Simulation summary

Within a mean-field microkinetic model on rev-vdW-DF2 (worse than guessing on published processes), thermal ALD of Rh on Rh(111) from Rh(Me-amd)(CO)2, then AlH3(N(CH3)3) (doses: 10 Pa for 2 s then 100 Pa for 10 s, with 5 s purges, Me-amd: N,N'-dimethylacetamidinate) (remark: this model missed its lab check; the model has no sink for the precursor's carbon, so any that stays limits growth; by-products leave only because the model's crowding weakens their binding; unlimited, CVD-like growth from an endless supply of gas, off the film's composition, with solid AlN favoured; the co-reactant alone keeps depositing its own metal) is found to have a net Rh atom uptake per ALD cycle at 300 °C of 0.17 atoms/nm² and a net Rh atom uptake per ALD cycle at 400 °C of 11 atoms/nm².